Simulation summary

## Ir$_3$Si$_5$ (space group P2$_1$/c, monoclinic), (010) surface, terminated by half a layer of Ir$_2$Si$_2$, with Si, 2 Ir, Si, Si, 2 Si, 2 Ir, Si, Si, Ir, 2 Si, 2 Si, Ir, Si, Si, 2 Ir, 2 Si, Si, Si, 2 Ir, Si, Ir$_2$Si$_2$ and Si beneath
r2SCAN results
E$_{surf}$: 1.9 J m⁻²

## magnesium metasilicate ilmenite, substitutional nickel impurity at the magnesium site
r2SCAN with HSE06 band edges results
zero-phonon line (ZPL) for hole capture at q = -1: 6.04 eV
relaxation energy E$_{rel}$ (hole capture, initial charge -1): 1.21 eV
mean phonon energy E$_{ph}$ for capture of a hole by the -1 charge state: 80 meV
lower limit of the Huang-Rhys parameter for hole capture at q = -1: 15.2
classical barrier for nonradiative hole capture in charge state -1: 4.79 eV
free-to-bound emission peak (radiative hole capture, initial q = -1): 4.82 eV

## In$_2$GeSe (space group I-42d, tetragonal), (101) surface, terminated by half a layer of In, with Se beneath
r2SCAN+rVV10 results
change in distance of the outermost In atoms from the slab midplane on relaxation: -0.53 Å

## 2-manganese tetraphosphide, substitutional selenium impurity at the phosphorus site, 2i position, fractional coordinates 0.3, 0.65, 0.42
r2SCAN with HSE06 band edges results
remark: further charges may be stable
full width at half maximum of the emission band at room temperature for hole capture at charge 0: 0.32 eV

## Zr$_8$Co$_2$N (space group C2/m, monoclinic), (100) surface, Zr-terminated, with N beneath
r2SCAN results
vacuum work function: 3.3 eV

## La2O3, Mg migration by the interstitial mechanism, hexagonal, charge +2
r2SCAN results
remark: The lowest form's or the saddle's largest moves, in the smaller cell and then in HSE06, add up to over 0.8 Å, so HSE06's value is less sure; this method missed its lab check
migration energy within the (0 0 1) plane: 0.71 eV

## Ba$_3$Cu$_2$Ag$_4$ (space group C2/m, monoclinic), (010) surface, Ba$_3$Cu$_2$Ag$_4$-terminated, with Ba$_3$Cu$_2$Ag$_4$ beneath
r2SCAN results
isotropic surface stress f (tensile positive): 0.3 N/m

## SrRuTaO$_6$ (space group P312, trigonal), (10-11) surface, terminated by 2 O, with Ta beneath, from the bulk band edges
HSE06 results
electron affinity χ: 4.8 eV

## Sr3ScP3 (space group P21/c), Sc on Sr's site, site 4e at 0.31 0.74 0.79
r2SCAN+rVV10 with HSE06 band edges results
remark: further charges may be stable
N$_{unpaired}$ (q = +1): 0.00
N$_{unpaired}$ (q = 0): 1

## Ba$_5$B$_4$O$_{10}$F$_2$ (space group C2/c, monoclinic), (001) surface, terminated by 2 O, with B and O beneath, from the bulk band edges
r2SCAN results
ionisation energy: 5.7 eV

## Pr$_2$(HPO$_3$)$_3$·H$_2$O (space group P2$_1$/c, monoclinic), substitutional fluorine impurity at the oxygen site, defect on 4e at 0.34, 0.12, 0.8, at the chemical potentials of the phases the host would decompose to
r2SCAN with HSE06 band edges results
formation energy (E$_F$ = E$_g$/2): 0.61 eV

## epsilon-indium(III) sulfide, vacancy on the indium sublattice
r2SCAN with HSE06 band edges results
(3+/2+) CTL above the VBM: 0.67 eV
(3+/2+) CTL below the CBM: 0.73 eV
(2+/+) CTL above the VBM: 0.74 eV
(2+/+) CTL below the CBM: 0.65 eV
(+/-) CTL above the VBM: 1.28 eV
(+/-) CTL below the CBM: 0.11 eV